Computed values

1. (1 1 4) NiCu3Be4 surface (space group I4/mmm), spin-paired calculation: r²SCAN surface energy 2.0 J/m²
2. (10-14) NiMoN2 surface (space group P6_3/mmc): r²SCAN surface energy 2.4 J/m²
3. (1 0 0) Ag2AuGe2Si3P6 surface (space group Cm): r²SCAN (remark: perhaps lowered by a distortion) surface energy 1.0 J/m²
4. (1 1 0) ordered Ga0.25Al0.75N surface (space group P-43m): r²SCAN surface energy 2.4 J/m²
5. (1 1 -1) AlCr(BO3)2 surface (space group C2/m): r²SCAN surface energy 1.2 J/m²
6. (10-11) ZnHfN2 surface (space group P3m1): r²SCAN surface energy 1.5 J/m²
7. (1 1 1) ordered Pt3Ga0.5Al0.5 surface (space group Fm-3m): r²SCAN surface energy 1.7 J/m²
8. (1 1 0) Cs2PaUO6 surface (space group Fm-3m): r²SCAN surface energy 0.8 J/m²